Computed values

AgKSb2S4(100) (C2), 17.1 Å thick film | r2SCANh | CBM depth below vacuum 3.45 eV
W2MoS6 (Cm), sheet, 1 layer | DFT-PBE | CBM depth below vacuum 3.95 eV
TiHf2Se6 (C2/m), sheet, 1L nanosheet | r2SCAN+D3(BJ) | CBM depth below vacuum 5.32 eV
YLaO3(11-20) (P3m1), 7.6 Å thick film | BLYP | CBM depth below vacuum 1.21 eV
AlGaP2(11-20) (P3m1), 7.8 Å thick film | DFT-PBE | CBM depth below vacuum 3.92 eV
PaSb2, (100) film, about 9 Å thick | DFT-PBEsol | CBM depth below vacuum 4.26 eV
SnHfS4 (P2/m), sheet, N = 2 layers | hybrid DFT (HSE06) | CBM depth below vacuum 6.11 eV
Zn3MgS3Se(11-20) (R3m), 7.9 Å thick film | DFT-PBE | CBM depth below vacuum 3.57 eV
Mg3Br4Cl2, sheet | PW91 | CBM depth below vacuum 2.58 eV
Ga4P2AsSb(010) (Cm), 10.0 Å thick film | DFT-PBEsol | CBM depth below vacuum 4.32 eV
AlOF (Pmmn), sheet, N = 2 layers | r2SCAN+D4 | CBM depth below vacuum 1.88 eV
InAlGaAs3 (C2221), (110) surface, 16.5 Å film | HSE06@PBE | CBM depth below vacuum 4.19 eV
GaIn3Te4 (Pm), sheet, 1L nanosheet | HSE06@PBE | CBM depth below vacuum 3.74 eV
InGaBi2 (P3m1), (11-20) surface, 4.6 Å film | DFT-PBE | CBM depth below vacuum 3.21 eV
SnGeSeTe(110) (P4mm), 8.9 Å thick film | TPSS | CBM depth below vacuum 3.86 eV
stibnite Sb2S3, sheet, N = 3 layers | r2SCAN+rVV10 | CBM depth below vacuum 4.12 eV
Hf2S3Se, neutral Vac_Hf (next to 5 S and 1 Se) in a sheet, 36-atom host supercell | hybrid DFT (HSE06) (remark: doubtful) | CBM depth below vacuum 4.72 eV
Ga3PAsSb(11-20) (P3m1), 4.1 Å thick film | DFT (LDA) | CBM depth below vacuum 4.02 eV
theta-Al2O3(100), 17.4 Å thick film | PBE+D3(BJ) | CBM depth below vacuum 2.55 eV [experimental value: Al2O3 (phase not stated): electron affinity = 1.92 eV]
InAl2N3, (11-20) film, about 10 Å thick (on the ordered crystal's own axes), with Y for the outermost In | HSE06@PBE | CBM depth below vacuum 2.30 eV
MgSiAs2, (11-20) film, around 10 Å in thickness, indices relative to the ordered structure's axes, outermost As exchanged for Bi | DFT-PBEsol | CBM depth below vacuum 4.20 eV
HfZrSe2S2, sheet | LAK | CBM depth below vacuum 5.16 eV
PbSb2O6-type CaSb2O6 (P-31m), (11-20) surface, 7.9 Å film | PBE+D4 | CBM depth below vacuum 5.49 eV
HfSSe, sheet | DFT-PBE | CBM depth below vacuum 4.98 eV